DFT results

We ran r2SCAN meta-GGA on an unsupported (100) film with a thickness of 1.06 nm, made of titanium(III) nitride (TiN) (space group Fm-3m, no. 225) (slab of 5 atomic layers, ordered O adlayer (5.6 atoms/nm²) on the top surface) (remark: partly reconstructed from the ideal cut) and found that its density of states at the Fermi energy per conductor atom is 0.377 states/(eV atom).
We ran r2SCAN on PBEsol geometries on niobium atoms randomly occupying nickel lattice sites in nickel monosilicide (NiSi) (space group Pnma, no. 62) (6.2 defects per 100 lattice sites, i.e. 12% of the Ni sublattice) (remark: a cell changed shape, which a film might not allow; not fully relaxed) and found that its Fermi-level DOS per atom is 0.34 states/(eV atom).
When a free-standing 0.48 nm diameter [110] nanowire of Al3Zr (space group I4/mmm) (D023 structure, 6 atoms per repeat, as Al4Zr2) is calculated with PBEsol on rescaled r2SCAN geometries, the Fermi-level DOS per atom is 0.716 states/(eV atom).
We ran LDA on PBEsol geometries on niobium atoms randomly occupying aluminum lattice sites in copper dialuminide (CuAl2) (space group I4/mcm, no. 140) (6.2 defects per 100 lattice sites, i.e. 9% of the Al sublattice) and found that its Fermi-level DOS per atom is 0.38 states/(eV atom).
We ran PBEsol on rescaled r2SCAN geometries on a free-standing 1.43 nm thick (110) film of ScAl (space group Pm-3m) (6 atomic layers) and found that its Fermi-level DOS per atom is 0.432 states/(eV atom).
When randomly placed Ni atoms on Al sites in Ni3Al (space group Pm-3m) (2.9 per 100 lattice sites, or 12% of the Al sites, begun with parallel moments) is calculated with DFT (PBEsol) (remark: any ferromagnetism of this host is weak, and may not be real), the Fermi-level DOS per atom is 0.99 states/(eV atom).
When an unsupported (010) film with a thickness of 2.48 nm, made of zirconium disilicide (ZrSi2) (space group Cmcm, no. 63) (slab of 16 atomic layers cleaved to leave Si 2.14 Å above the underlying Zr plane on each face) is calculated with PBEsol + non-self-consistent spin-orbit coupling on rescaled r2SCAN geometries, the Fermi-level DOS per atom is 0.379 states/(eV atom).